First-principles data

ZrTaIr2 (P4/mmm), neutral Zr-on-Ta antisite, 32-atom cell, from the pure elements by DFT-PBEsol → formation energy -0.14 eV
Pd5SnSe2 (palladium tin selenide), V_Se⁰ center in a sheet, 32-atom supercell, elemental reference states by DFT-HSE06 (remark: doubtful: it includes the strain energy of another functional's geometry) → formation energy 1.56 eV
monoclinic Co2AgCu2Al5 intermetallic (Cm), Cu_i⁰ center, 30-atom supercell, elemental reference states by DFT-r2SCAN → formation energy -0.08 eV
HgZn5Te6 (P3m1), neutral Zn-on-Te antisite (site 3 of 6), 36-atom cell, from the pure elements by PET-MAD-S 1.6 (machine-learned potential) → formation energy 3.53 eV
tetragonal SrMgAl3 intermetallic (I-4m2), Mg_i⁰ center, 45-atom supercell, elemental reference states by DFT-PBEsol (remark: doubtful) → formation energy 1.92 eV
rhombohedral SrHfO3 (strontium hafnate) (R-3c), Hf_Sr⁰ center, 40-atom supercell, elemental reference states by DFT-HSE06 (remark: doubtful: it includes the strain energy of another functional's geometry) → formation energy 4.74 eV
monoclinic Pb5S2Se2Te (Cm), V_Se⁰ center (site 2 of 2), 30-atom supercell, elemental reference states by DFT-HSE06 (remark: doubtful: it includes the strain energy of another functional's geometry) → formation energy 2.40 eV
rhombohedral LaHfP2 (lanthanum hafnium phosphide) (R-3m), P_i⁰ center, 28-atom supercell, elemental reference states by DFT-r2SCAN → formation energy 2.97 eV